First-principles data

Calculations on a free-standing (100) slab of polar orthorhombic (Pca21) HfO2 with 6 cation layers (polar axis c, with 1 × (O replaced by 2 Cl) on each face per 25 Å² cell) with PBEsol on r²SCAN+rVV10 geometries (remark: not checked against measurements) yield a γ_surf (mean of both faces, relative to the crystal and free HCl and H2O at 0 K) of 1.07 J/m², an energy measured from bulk monoclinic (P21/c) and reservoirs of free HCl and H2O at 0 K of 342.3 meV per cation, a total energy of the corresponding bulk phase relative to the bulk m-phase (P21/c) of 60.0 meV per cation, a formation energy of the Cl-substituted slab from the clean slab and HCl with loss of H2O, per O replaced by 2 Cl (negative if favourable) of -0.881 eV and an absolute vacuum-level difference between the two surfaces of 0.00 eV.

Calculations on a freestanding (010)-oriented monoclinic ZrO2 (P21/c) thin film with a thickness of 6 cation layers (with 2 × (O replaced by 2 F) on each face per 27 Å² cell) with HSE06 on r²SCAN+rVV10 geometries (remark: not checked against measurements) yield a γ_surf (mean of both faces, relative to the crystal and free HF and H2O at 0 K) of -1.09 J/m², an energy measured from bulk monoclinic (P21/c) and reservoirs of free HF and H2O at 0 K of -305.1 meV per cation, a formation energy of the F-substituted slab from the clean slab and HF with loss of H2O, per O replaced by 2 F (negative if favourable) of -1.999 eV, an absolute vacuum-level difference between the two surfaces of 0.00 eV and an ionisation energy change ΔIE from the bare film (bulk band-edge reference, two-face average) of 1.04 eV.

With HSE06 on r²SCAN+rVV10 geometries, we obtain for a free-standing (100) film of 6 cation layers cut from polar orthorhombic (Pca21) Hf0.5Zr0.5O2 (polar axis c, Hf and Zr in alternate planes, with 1 × (O added as a peroxide) on each face per 26 Å² cell) (remark: not checked against measurements) a γ_surf (mean of both faces, relative to the crystal and free O2 at 0 K) of 1.60 J/m², an energy above the monoclinic bulk (space group P21/c), with O2 referenced to the free molecule at 0 K of 491.8 meV per cation, a total energy of the corresponding bulk phase relative to the bulk m-phase (P21/c) of 66.5 meV per cation, an adsorption energy per O atom as peroxide, relative to the bare film and O2 (negative if favorable) of 0.246 eV, an electron potential energy in vacuum outside the positive polar surface minus that outside the negative one of -0.19 eV and an ionisation energy change ΔIE from the bare film (bulk band-edge reference, two-face average) of -0.13 eV.